formula  symmetry  system  experiment  theory  remark  result
intermetallic LiZrNbAg  Pmm2, No. 25  in the LiZrNbCu lattice  -  PBE  -  calculated band-gap energy 0.00 eV
TiSSe  C2/m, No. 12  -  -  r2SCAN+rVV10  -  cell volume per atom 20.7 Å3/atom
intermetallic TaW2  Fmmm, No. 69  uniaxially strained by +1.2% along [001]  -  PBEsol  -  cell volume per atom 16.3 Å3/atom
Hf2SnGeO8  Cmmm, No. 65  -  -  SCAN  doubtful: it includes the strain energy of another functional's geometry  enthalpy of formation -2.84 eV per atom
K2PO3F  Pnma, No. 62  ε = +2.4% along [100], all other strain components zero  -  r²SCAN  -  energy relative to the unstrained structure 1.026 meV/atom; uniaxial stress (tension positive) 1.233 GPa
alpha-cristobalite SiO2  -  uniaxially strained by +2.4% along [100]  -  PBEsol  doubtful  minimum optical phonon frequency ω_min at the Γ point (imaginary modes negative) 26.48 cm^-1
SnZnSSe  P3m1, No. 156  -  -  PBE  doubtful  hole conductivity effective mass (directional harmonic mean) 0.596 m0
CsGeCl3  R3m, No. 160  -  CsGeCl3 (hexagonal): density 3.15 g/cm³ (298 K)  PBEsol  -  a-axis lattice constant 7.456 angstrom; ρ_calc 3.509 g/cm^3; average nearest-neighbor distance ⟨dNN⟩ 2.688 angstrom
PbSiC2  P3m1, No. 156  (0001)-plane biaxial strain: -1%  -  PBE  -  a-axis lattice constant 3.373 angstrom; c lattice constant 5.725 angstrom; ρ_calc 7.635 g/cm^3; average nearest-neighbor distance ⟨dNN⟩ 1.978 angstrom; shortest bond length from Pb to its first coordination sphere 2.186 angstrom; first-shell Pb bond distance (max.) 2.324 angstrom
Mo4Cr4CN7  P3m1, No. 156  (0001)-plane biaxial strain: +0.8%  -  PBE  doubtful  cell volume per atom 9.2 Å3/atom
InLiO (indium lithium oxide)  P4/mmm, No. 123  -  -  RPBE  -  enthalpy of formation -1.00 eV per atom
intermetallic CuAl3  R-3m, No. 166  -  -  PBE  -  cell volume per atom 15.2 Å3/atom